Calculated properties

ordered W₀.₅Mo₀.₅Se₂, atomically thin sheet by GGA-PBE → lattice constant a 3.319 Å, lattice constant b 5.749 Å, mean distance to the nearest neighbour 2.543 Å, height between the outermost atoms 3.349 Å, shortest distance from Se to its first shell of neighbours 2.541 Å, longest distance from Se to its first shell of neighbours 2.547 Å